a-InGaZnO4, O atom (bonded to 1 In, 1 Ga and 1 Zn; 3.56 Å from the defect) at an O vacancy (charge +2; the missing O was bonded to 1 Ga and 2 Zn; nearest metals Zn at 2.3 Å, Zn at 3.0 Å, Ga at 3.4 Å, Zn at 3.5 Å and Ga at 3.6 Å) / LAK on r²SCAN geometries (remark: such values missed their lab check; a learned potential made the glass; includes a lasting rearrangement of the glass) / quadrupole coupling C_Q of ¹⁷O 3.64 MHz